Calculated properties

optPBE-vdW predicts that Fe substituting for Mo (next to 6 Te) in NbMo3Se4Te4 in P3m1 (8.33% Fe) has a near-Fermi-level density of states (DOS, window half-width ≈ 0.4 eV) of 0.352 states/eV per atom, a spin polarisation near the Fermi level of 15.00 % and a highest spin moment of any atom of 1.784 μ_B.
AM05 gives tantalum on the titanium site (Ta_Ti) in Ti2InN in P63/mmc, hexagonal (1-in-16 replacement) a near-Fermi-level density of states (DOS, window half-width ≈ 0.4 eV) of 0.524 states/eV per atom.
rVV10 gives zirconium(IV) telluride (ZrTe2) in P63mc, hexagonal a near-Fermi-level density of states (DOS, window half-width ≈ 0.4 eV) of 0.357 states/eV per atom.
DFT-r2SCAN predicts that nitrogen on the carbon site (N_C) in Ta4NbC4 in I4/m, tetragonal (1-in-16 replacement) has a near-Fermi-level density of states (DOS, window half-width ≈ 0.4 eV) of 0.325 states/eV per atom.
DFT-PBEsol predicts that magnesium on the manganese site (Mg_Mn) in Mn2Co4AlGe in R-3m, rhombohedral (1-in-8 replacement) has a near-Fermi-level density of states (DOS, window half-width ≈ 0.4 eV) of 0.537 states/eV per atom, a spin polarisation near the Fermi level of 67.36 %, a cell spin magnetic moment of 31.04 μ_B and a highest spin moment of any atom of 2.777 μ_B.
DFT-r2SCAN predicts that YB4 in P4/mbm has a near-Fermi-level density of states (DOS, window half-width ≈ 0.4 eV) of 0.106 states/eV per atom.
vdW-DF2 predicts that Ru substituting for Os in OsSi in Pm-3m (1 in 16) has a near-Fermi-level density of states (DOS, window half-width ≈ 0.4 eV) of 0.158 states/eV per atom.
SCAN+rVV10 predicts that arsenic on the nitrogen site (As_N) (6-fold site) in Y4TaN5 in I4, tetragonal (1-in-20 replacement) has a near-Fermi-level density of states (DOS, window half-width ≈ 0.4 eV) of 0.233 states/eV per atom.
optB86b-vdW gives La2Cr2CSi2 in I4/mmm, tetragonal a near-Fermi-level density of states (DOS, window half-width ≈ 0.4 eV) of 0.932 states/eV per atom.
DFT-r2SCAN gives a neutral zinc-on-lanthanum antisite defect (Zn_La) in LaNi3Zn2 in P6/mmm, hexagonal (supercell of 36 atoms) a near-Fermi-level density of states (DOS, window half-width ≈ 0.4 eV) of 0.488 states/eV per atom.
DFT-PBEsol gives aluminum on the beryllium site (Al_Be) (next to 10 Be, 1 Ni and 3 Zn) in Be6NiZn in R-3m, rhombohedral (1-in-24 replacement) a near-Fermi-level density of states (DOS, window half-width ≈ 0.4 eV) of 0.185 states/eV per atom.
HISS predicts that Nb3Ru5B2 in P4/mbm, tetragonal has a near-Fermi-level density of states (DOS, window half-width ≈ 0.4 eV) of 0.129 states/eV per atom.
LDA (VWN) predicts that a sheet of Ti2MoS6 (remark: doubtful: the average over energy may be far from the value at the Fermi level itself, and can even change the other way) has a near-Fermi-level density of states (DOS, window half-width ≈ 0.4 eV) of 0.630 states/eV per atom.
DFT-HSE06 gives a neutral O interstitial in Zr4N3 in I4/mmm (35-atom cell) a near-Fermi-level density of states (DOS, window half-width ≈ 0.4 eV) of 0.347 states/eV per atom.
vdW-DF3-opt2 predicts that YPt2Cu in P4/mmm, tetragonal has a near-Fermi-level density of states (DOS, window half-width ≈ 0.4 eV) of 0.173 states/eV per atom.
DFT-PBEsol predicts that Sr substituting for Ca in Ca2PtNi3 in R-3m (1 in 8) has a near-Fermi-level density of states (DOS, window half-width ≈ 0.4 eV) of 0.756 states/eV per atom.
DFT-HSE06 predicts that tin on the indium site (Sn_In) in Ba2SrIn in P4/mmm, tetragonal (doped with 10% tin) has a near-Fermi-level density of states (DOS, window half-width ≈ 0.4 eV) of 0.821 states/eV per atom.
DFT-PBEsol gives a neutral Zn vacancy in Zr2Cu2Zn in P4/mbm (30-atom cell) a near-Fermi-level density of states (DOS, window half-width ≈ 0.4 eV) of 0.972 states/eV per atom.
DFT-HSE06 predicts that tin on the zirconium site (Sn_Zr) (15-fold site) in Zr3IrN in Cmcm, orthorhombic (1-in-18 replacement) has a near-Fermi-level density of states (DOS, window half-width ≈ 0.4 eV) of 0.409 states/eV per atom.
DFT-PBEsol predicts that a neutral gallium vacancy (Vac_Ga) in VMnCo4Ga2 in R-3m, rhombohedral (supercell of 32 atoms) has a near-Fermi-level density of states (DOS, window half-width ≈ 0.4 eV) of 0.646 states/eV per atom, a spin polarisation near the Fermi level of 49.48 %, a cell spin magnetic moment of 21.08 μ_B and a highest spin moment of any atom of 3.028 μ_B.
DFT-HSE06 gives CrMnRuSb in F-43m, cubic a near-Fermi-level density of states (DOS, window half-width ≈ 0.4 eV) of 0.242 states/eV per atom, a spin polarisation near the Fermi level of 85.03 % and a highest spin moment of any atom of 4.295 μ_B.
revTPSS gives a neutral platinum vacancy (V_Pt) in ScHf2Pt2 in P4/mbm, tetragonal (supercell of 30 atoms) a near-Fermi-level density of states (DOS, window half-width ≈ 0.4 eV) of 1.027 states/eV per atom.
r2SCAN+SOC predicts that Cd substituting for Al (12-fold site) in YRhAl5 in P4/mmm (10% Cd) has a near-Fermi-level density of states (DOS, window half-width ≈ 0.4 eV) of 0.264 states/eV per atom.
BLYP gives NbV2W9 in Immm, orthorhombic (remark: doubtful: the average over energy may be far from the value at the Fermi level itself, and can even change the other way) a near-Fermi-level density of states (DOS, window half-width ≈ 0.4 eV) of 0.466 states/eV per atom.
HSE12 gives zinc on the aluminum site (Zn_Al) (next to 6 Al, 3 Ta and 3 Zr) in Zr3Ta3Al2C4 in P3m1, trigonal (1-in-6 replacement) a near-Fermi-level density of states (DOS, window half-width ≈ 0.4 eV) of 0.254 states/eV per atom.
DFT-r2SCAN gives inverse Heusler Mn2CoSi (remark: doubtful) a near-Fermi-level density of states (DOS, window half-width ≈ 0.4 eV) of 0.456 states/eV per atom, a spin polarisation near the Fermi level of 97.72 % and a highest spin moment of any atom of 2.921 μ_B.
DFT-PBEsol gives zinc on the aluminum site (Zn_Al) (12-fold site) in YCoAl5 in P4/mmm, tetragonal (1-in-20 replacement) (remark: doubtful: the k-mesh, or the interpolation on it, may be too coarse) a near-Fermi-level density of states (DOS, window half-width ≈ 0.4 eV) of 0.299 states/eV per atom.
AM05 predicts that a neutral In vacancy (site 2 of 4) in In9SnBi2 in P4/mmm (24-atom cell) has a near-Fermi-level density of states (DOS, window half-width ≈ 0.4 eV) of 0.523 states/eV per atom.
rMS-RPBEl gives aluminum on the vanadium site (Al_V) in AlB2-type vanadium diboride (1-in-8 replacement) a near-Fermi-level density of states (DOS, window half-width ≈ 0.4 eV) of 0.373 states/eV per atom.
GFN1-xTB (tight binding) gives a neutral germanium vacancy (V_Ge) (site 13 of 13) in SnGe13C2 in Cm, monoclinic (supercell of 48 atoms) (remark: doubtful: a label or description may not fit the structure that was computed) a near-Fermi-level density of states (DOS, window half-width ≈ 0.4 eV) of 0.184 states/eV per atom.
DFT (LDA) gives YTa7Se4 in C2/m, monoclinic (dopants on nearby sites) a near-Fermi-level density of states (DOS, window half-width ≈ 0.4 eV) of 0.611 states/eV per atom.
DFT-PBEsol gives SrHfCu4Al2 in P-6m2, hexagonal a near-Fermi-level density of states (DOS, window half-width ≈ 0.4 eV) of 0.469 states/eV per atom.